Simulation summary

Crystal; Symmetry; Functional; Volume [Å³ per atom]
C2GeRe4SiY2; No. 38; DFT-PBEsol; 15.5
B3CTa8; No. 89; DFT-PBEsol; 13.2
InGaAl2P3As; Pmm2; PBE+D4; 22.2
AgCoCu2; No. 123; PET-OMat-S (machine-learned potential); 13.1